ordered Al2CSe0.5S0.5 [#82] / AFQMC on the volume (against r²SCAN) / ΔV/V (AFQMC − DFT): 0.1 %
MnCd2Te3 [#119] / r²SCAN / volume per atom: 33.9 Å³/atom
CrAlCa2O5 [#46] / r²SCAN+U / E_f: -3.11 eV/atom
GeSb4Se4 [#164] / HSE06 / calculated VBM–CBM gap: 0.00 eV
In2Sc4O9 [#165] / r²SCAN / shear modulus: 79 GPa / Young's modulus E: 208 GPa
Dy2SrO4 (100) [#62] / r²SCAN / surface energy σ: 1.18 J/m^2
V2HfO6 [#12] / r²SCAN+U / magnetization M: 0.00 Bohr magnetons per atom
6R-CaGe2 [R-3m] / r²SCAN / magnetization M: 0.00 Bohr magnetons per atom